Within LAK ΔSCF on r2SCAN geometries, a Mo atom (bonded to 1 O at 2.03 Å, 8 Mo at 2.51 to 3.23 Å and 1 Y at 3.56 Å; bonded to the added Y; in the electrode's outer plane) at Y on Hf's site (3.0 Å into the monoclinic HfO2(010) from the electrode's outer plane) in a stack of (010)-oriented monoclinic HfO<sub>2</sub> between (110)-oriented molybdenum electrodes with an additional 5.6 oxygen atoms per square nanometre (remark: atoms' shifts narrowly missed their lab check; one small model of the interface; atoms move off their sites) is found to have a Mo 3d5/2 XPS peak position in binding energy (E<sub>F</sub> = 0, calibrated to one measured peak) of 227.94 eV and a Mo 3d core-level shift (CLS) referenced to the mean binding energy within the electrode in the absence of the defect of -0.25 eV.
A surface Mo atom (bonded to 10 Mo, and to 2 C and Mo of the adsorbate; 0.2 Å above the adsorbate-free surface's top heavy atom; one of 3 alike) beside intact adsorbed Mo(C6H6)2 on bare Mo(110) (coverage 0.89 per nm²) was studied in PBEsol ΔSCF on r2SCAN+rVV10 geometries (remark: its lab check passed, but had no case like this; partly dissociated, with a bond stretched by over 18%), where its BE(Mo 3d5/2) relative to the Fermi edge with single-line experimental calibration equals 227.97 eV and its E<sub>B</sub>(Mo 3d5/2) − E<sub>B</sub>(substrate Mo 3d5/2) equals 0.08 eV.